DFT results

compound	space group	case	method	result
PbTiSb₂	R3m	-3.6% uniaxial strain along [0001]	vdW-DF-cx	volume 35.5 Å³ per atom
KNaMgF₄	I4mm	-	GGA-PBEsol	mean electron mass 0.57 electron masses